Relaxed structures from a DFT study of Sn on P's site in GaP (F-43m)

They can include metastable forms, forms that only their symmetry keeps from distorting, and reference structures, such as a clean host or a free molecule. Many lattices were held, and may come from another functional. Learned potentials proposed many of the starting structures, and made any amorphous part.

A supercell with the defect (108 Ga, 107 P and 1 Sn atoms, charge +1), relaxed in HSE06:
216
Lattice="0 0 16.3558 0 16.3559 0 -16.3559 0 0" pbc="T T T"
Ga -5.462 0.002 -0.001
Ga -8.183 2.729 0
Ga -2.756 2.767 0.023
Ga -5.462 5.463 0
Ga -0.004 5.465 0.003
Ga -13.626 8.174 0
Ga -16.353 10.891 0.003
Ga -10.898 10.899 0.002
Ga -13.604 13.602 0.036
Ga -10.894 16.35 0.005
P -4.076 12.274 1.344
P -15 1.359 1.417
P -9.54 1.363 1.364
P -4.158 1.435 1.361
P -12.267 4.09 1.377
P -6.844 4.118 1.357
P -1.37 4.107 1.368
P -14.991 6.817 1.364
P -9.543 6.814 1.361
P -4.093 6.82 1.361
P -12.239 9.514 1.36
P -6.816 9.54 1.361
P -1.36 9.536 1.361
P -14.931 12.195 1.374
P -9.536 12.265 1.362
P -12.253 14.986 1.37
P -6.818 14.997 1.359
Sn -1.454 14.891 1.466
Ga -8.177 0.003 2.729
Ga -10.898 2.723 2.733
Ga -5.5 2.779 2.735
Ga -13.629 5.463 2.734
Ga -8.189 5.467 2.731
Ga -2.738 5.467 2.738
Ga -16.352 8.178 2.732
Ga -10.888 8.17 2.732
Ga -5.45 8.184 2.726
Ga -13.581 10.853 2.739
Ga -8.169 10.908 2.725
Ga -2.708 10.911 2.717
Ga -10.892 13.617 2.739
Ga -5.438 13.647 2.709
Ga -2.798 0.22 2.81
Ga -0.028 2.764 2.754
Ga -16.18 13.524 2.833
Ga -13.605 16.32 2.754
P -12.265 1.365 4.094
P -6.82 1.37 4.092
P -14.987 4.099 4.097
P -9.541 4.092 4.092
P -4.098 4.103 4.098
P -12.259 6.815 4.094
P -6.816 6.823 4.089
P -1.362 6.82 4.092
P -14.982 9.529 4.098
P -9.53 9.543 4.089
P -4.081 9.551 4.081
P -1.341 12.237 4.12
P -12.255 12.257 4.099
P -6.798 12.278 4.078
P -9.536 14.994 4.091
P -4.08 15.012 4.086
P -1.36 1.439 4.17
P -14.931 14.982 4.162
Ga -5.446 10.91 5.446
Ga -8.169 13.631 5.448
Ga -2.709 13.638 5.446
Ga -5.458 0.014 5.461
Ga -13.63 2.726 5.459
Ga -8.182 2.731 5.458
Ga -2.738 2.783 5.506
Ga -10.903 5.451 5.458
Ga -5.459 5.465 5.457
Ga 0 5.462 5.46
Ga -13.621 8.171 5.461
Ga -8.175 8.181 5.454
Ga -2.726 8.184 5.452
Ga -16.342 10.875 5.481
Ga -10.89 10.898 5.458
Ga -13.581 13.617 5.503
Ga -16.353 16.354 5.465
Ga -10.898 16.354 5.457
P -14.991 1.365 6.822
P -9.544 1.367 6.818
P -4.094 1.373 6.824
P -12.267 4.088 6.819
P -6.819 4.095 6.816
P -1.357 4.121 6.845
P -14.987 6.813 6.822
P -9.539 6.817 6.816
P -4.091 6.823 6.815
P -12.259 9.538 6.817
P -6.811 9.546 6.81
P -1.362 9.526 6.83
P -14.982 12.258 6.827
P -9.53 12.267 6.813
P -4.082 12.274 6.805
P -12.239 14.996 6.842
P -6.817 14.995 6.817
P -1.36 14.995 6.821
Ga -13.626 0 8.182
Ga -8.183 0.005 8.179
Ga -2.73 0.003 8.178
Ga -10.906 2.727 8.182
Ga -5.463 2.733 8.181
Ga 0.001 2.73 8.182
Ga -13.628 5.449 8.183
Ga -8.181 5.454 8.18
Ga -2.733 5.47 8.188
Ga -16.352 8.17 8.186
Ga -10.902 8.175 8.181
Ga -5.456 8.181 8.174
Ga -13.621 10.894 8.185
Ga -8.175 10.901 8.174
Ga -2.726 10.904 8.173
Ga -16.352 13.624 8.178
Ga -10.888 13.624 8.186
Ga -5.451 13.63 8.172
P -12.27 1.363 9.547
P -6.824 1.368 9.54
P -1.365 1.366 9.539
P -14.992 4.086 9.548
P -9.545 4.09 9.543
P -4.097 4.096 9.538
P -12.266 6.812 9.544
P -6.818 6.817 9.539
P -1.362 6.813 9.543
P -14.987 9.533 9.542
P -9.539 9.54 9.539
P -4.091 9.541 9.533
P -12.258 12.262 9.541
P -6.817 12.267 9.533
P -1.362 12.263 9.536
P -14.991 14.991 9.539
P -9.543 14.994 9.542
P -4.093 14.995 9.536
Ga -10.906 0.004 10.905
Ga -5.462 0.001 10.892
Ga -13.63 2.726 10.906
Ga -8.186 2.728 10.906
Ga -2.735 2.729 10.891
Ga -16.354 5.456 10.9
Ga -10.907 5.45 10.905
Ga -5.461 5.453 10.903
Ga -13.628 8.172 10.907
Ga -8.181 8.176 10.902
Ga -2.733 8.167 10.886
Ga -10.902 10.897 10.905
Ga -5.459 10.898 10.891
Ga 0 10.895 10.893
Ga -13.629 13.622 10.893
Ga -8.19 13.625 10.889
Ga -2.738 13.618 10.889
Ga -0.004 16.353 10.89
P -1.357 9.51 12.235
P -6.844 14.999 12.237
P -1.37 14.988 12.248
P -15.004 1.356 12.27
P -9.549 1.363 12.271
P -4.101 1.372 12.253
P -12.272 4.085 12.272
P -6.823 4.09 12.266
P -1.38 4.102 12.254
P -14.992 6.808 12.27
P -9.545 6.813 12.266
P -4.097 6.818 12.26
P -12.267 9.537 12.268
P -6.819 9.54 12.261
P -14.986 12.258 12.256
P -9.541 12.263 12.264
P -4.098 12.258 12.253
P -12.266 14.979 12.265
Ga -13.616 0.003 13.612
Ga -8.183 0 13.627
Ga -10.91 2.725 13.631
Ga -5.461 2.728 13.628
Ga 0 2.76 13.595
Ga -13.63 5.45 13.63
Ga -8.186 5.45 13.628
Ga -2.735 5.464 13.627
Ga -10.906 8.173 13.629
Ga -5.463 8.175 13.623
Ga 0.001 8.174 13.626
Ga -2.737 10.85 13.573
Ga -13.63 10.897 13.63
Ga -8.182 10.897 13.626
Ga -10.898 13.623 13.633
Ga -5.501 13.621 13.576
Ga -0.027 13.602 13.591
Ga -2.756 16.334 13.587
P -1.36 12.186 14.915
P -4.159 14.996 14.92
P -12.276 1.351 15.004
P -6.821 1.365 14.99
P -1.424 1.394 14.961
P -15.004 4.085 15
P -9.549 4.084 14.993
P -4.101 4.102 14.984
P -12.27 6.809 14.993
P -6.824 6.816 14.988
P -1.365 6.817 14.99
P -14.991 9.534 14.991
P -9.543 9.538 14.99
P -4.093 9.532 14.983
P -12.264 12.262 14.991
P -6.82 12.264 14.986
P -14.998 14.938 14.994
P -9.54 14.991 14.992
Ga -16.147 0.252 16.1
Ga -2.796 13.549 16.131
Ga -5.456 10.897 16.342
Ga -13.617 2.743 16.353
Ga -10.906 5.451 16.352
Ga -8.182 8.177 16.351
Ga -2.729 8.179 16.353
Ga -8.177 13.627 16.353
